Computed values

Co2B (No. 140), hafnium-on-cobalt substitution, 1 out of 16 by DFT (PBEsol) → a 4.974 Å, unit-cell edge length c 4.264 Å, average bond length at the dopant site (15 nearest neighbors) 2.541 Å, ΔV/V (per-atom volumes) 4.882 %
Pt2Ag3 (101) (No. 139), 5.5 Å thick film by DFT (PBEsol) → work function Φ 4.87 eV
ScZrPtPd, slab cut parallel to the (110) plane, film thickness ~9 Å by DFT-LDA → work function Φ 3.41 eV
Ga2S2Se (No. 109), neutral gallium vacancy defect, 40-atom supercell, referenced to the pure elements by PET-OMat-S (machine-learned potential) → energy of formation 3.09 eV